{"compound": "tetragonal SrAg4Sn2", "space_group": "P42/mnm", "method": "DFT-r2SCAN", "Ag 4d PDOS per atom integrated over occupied states": 9.8, "occupied Ag 4d band center relative to the Fermi level [eV]": -4.89, "Sn 5s PDOS per atom integrated over occupied states": 1.6, "occupied Sn 5s band center relative to the Fermi level [eV]": -7.42, "Sn 5p PDOS per atom integrated over occupied states": 3.5, "occupied Sn 5p band center relative to the Fermi level [eV]": -2.28}
{"compound": "rhombohedral AgCoS2", "space_group": "R-3m", "method": "DFT-r2SCAN", "V_zz at the Ag nucleus [×10²¹ V/m²]": -20.3, "EFG asymmetry parameter η at the Ag site": 0.00, "V_zz at the Co nucleus [×10²¹ V/m²]": 3.51, "EFG asymmetry parameter η at the Co site": 0.00, "unsigned quadrupole coupling constant (QCC) of Co [MHz]": 35.6, "highest ν_NQR(Co) [MHz]": 7.63}